Calculated properties

C6H6 adsorbed on Mo/Si-terminated tetragonal MoSi2(110) | RPBE//rev-vdW-DF2 (remark: the same calculation in rev-vdW-DF2 missed its lab check) | energy of adsorption (negative = exothermic): 0.30 eV | formation energy with CH$_4$(g) and H$_2$(g) as reference states: 7.30 eV
Sc(MeCp)3 adsorbed on Al/Sc-terminated Al3Sc(111) precovered with 6.9 H per nm², surface cell area 2.03 nm² | RPBE//rev-vdW-DF2 (remark: the same calculation in rev-vdW-DF2 missed its lab check on clean surfaces; the surface itself rearranges; the search may have missed a lower arrangement of the layer) | energy of adsorption (negative = exothermic): 0.14 eV | change in adsorption energy relative to the clean surface (positive = weaker binding): 0.28 eV
amorphous In-Zn mixed oxide with a molar In-to-Zn ratio of 5:1, O atom (bonded to 2 In and 2 Zn; 3.73 Å from the defect) at an O vacancy holding one H (charge -1; as H on metal; the missing O was bonded to 4 In; nearest metals In at 2.0 Å, In at 2.2 Å, In at 2.3 Å, In at 2.4 Å and Zn at 3.3 Å) | r²SCAN (remark: such values missed their lab check; a learned potential made the glass; it may ionize in a larger cell; metals trap two of the electrons, and in HSE06 such forms are almost never as stable as charge +1) | oxygen-17 quadrupolar coupling C_Q: -1.55 MHz | asymmetry η$_Q$ of the quadrupole coupling tensor: 0.25
slab of Ge(110) whose top-layer atoms are each capped with one H, etch step (*Ge)(*GeH)GeF2 + HF(g) + H2O(g) → (*GeH)GeF3 + *GeH + H2O(g) (HF breaking the Ge-Ge back bond, with H2O as the proton's relay; once the site has reacted with 1 HF), 1.36 nm² surface cell | r2SCAN+rVV10 (remark: its k-points omit Γ, so the gap may be too wide) | energy of the highest occupied state of the initial slab, referenced to vacuum: -5.24 eV | slab conduction band minimum (CBM) including surface states, relative to vacuum, before reaction: -3.19 eV
a-In–Ga–Zn–O with cation ratio In:Ga:Zn = 3:1:1, O atom (neighbours In at 2.08 Å (which has 5 O), In at 2.22 Å (6 O), In at 2.44 Å (5 O), In at 2.52 Å (5 O); 3.9 Å from the defect) at an O vacancy holding two H (charge 0; as two H on metals; the missing O was bonded to 3 In and 1 Zn; nearest metals In at 2.1 Å, In at 2.1 Å, Zn at 2.3 Å, In at 2.5 Å and Zn at 2.9 Å) | HSE06 ΔSCF on r2SCAN geometries (remark: not checked against measurements; a learned potential made the glass) | core-electron binding energy shift ΔCEBE of O 1s from the O mean in the defect-free film: -0.59 eV
W (Pm-3n), Zn migration by the interstitial mechanism | optB86b-vdW on r2SCAN geometries (remark: the same calculation in r2SCAN missed its lab check) | maximum saddle-point energy along the path, referenced to the guest atom on a substitutional site: 5.86 eV
Zr (P6$_3$/mmc), interstitial F diffusion, near-isotropic diffusion, value for the slowest direction | RPBE + harmonic transition-state theory on rescaled r2SCAN geometries and vibrations (remark: not checked against measurements) | log₁₀ D (D in m²/s) at 100 °C: -20.8 | log₁₀ D (D in m²/s) at 400 °C: -14.3 | log₁₀ D (D in m²/s) at 800 °C: -11.4 | activation energy for diffusion from the Arrhenius slope at 400 °C: 1.07 eV | log10 of the diffusion pre-exponential factor D$_0$ (m²/s) at 400 °C: -6.4
rupture of the Si–N linkage of Si(NH$_2$)$_3$–NH$_2$ (a molecular model of silicon nitride) on reaction with the F⁻ ion in water, 6 extra explicit H2O, [etchant] = 1 M, associative pathway | ωB97M-V/SMD//B3LYP-D4 (remark: this method missed its lab check) | free energy of the pre-reaction complex with respect to the isolated reactants at 25 °C: 11.7 kJ/mol | G(TS1) − G(separated reactants) for Si–F formation at 25 °C: 44.3 kJ/mol | free-energy difference at 25 °C (first intermediate, an adduct, minus separated reactants): 34.0 kJ/mol | TS2 free energy referenced to the free reactants (H-transfer step, T = 25 °C): 36.5 kJ/mol | ΔG of the second intermediate vs. separated reactants (adduct, 25 °C): 17.8 kJ/mol | free energy at 25 °C of the third activated complex (cleavage of the Si-N bond) with the separated reactants taken as zero: 34.9 kJ/mol
parallel bilayer of CaI2 midway between AbC AbC and AbC BcA stacking, stacking order: bottom → top, anions: uppercase | HSE06-D3(BJ) on r2SCAN+rVV10 geometries (remark: not checked against measurements; sensitive to the layer spacing, which this method didn't relax) | ΔE$_{stack}$ vs. AbC AbC: 27.91 meV per unit cell
wet-etch step in which aqueous F⁻ breaks the Si-Ge bond of the SiGe cluster model SiH$_2$(OH)-GeH$_3$, 3 extra explicit H2O, [etchant] = 1 M, associative pathway | ωB97M-V/C-PCM//B3LYP-D4 (remark: this method missed its lab check; rough, as its top isn't a saddle; ωB97M-V's barriers for Ge and SiGe are far above those from measured etch rates) | Gibbs free energy barrier at 25 °C (largest rise from the reactants or any preceding minimum): 29.9 kJ/mol | log10(k$_{Eyring}$/s⁻¹) per bond at 25 °C with 1 mol/L etchant: 7.5
amorphous Hf$_2$Si$_2$O$_5$N$_2$ with one added Al atom, charge state q = +3, electron chemical potential at midgap, average over the cells' most stable sites | HSE06 on r2SCAN geometries (remark: not checked against measurements; a learned potential made the glass) | solution energy relative to a free Al atom: -5.67 eV
α-cristobalite SiO$_2$(101) with a single-silanol density of 4.9 nm⁻², band of the O-H stretch of weakly hydrogen-bonded OH bonded to Si (the higher in wavenumber of 2 such; 2 modes per cell) at the reacting site before the step O-H* + Ru(EtCp)(dmpd) → O-Ru(dmpd)* + EtCpH (dmpd = 2,4-dimethylpentadienyl), cell area 1.6 nm² | GGA-PBEsol (remark: not checked against measurements; rough, from few k-points) | I$_{IR}$ per cell (in-plane, x + y): 790 km/mol